We ran PBE+D2 on trigonal Al<sub>3</sub>SbAs<sub>2</sub> in P3m1, #156 and found that its theoretical band gap is 0.73 eV.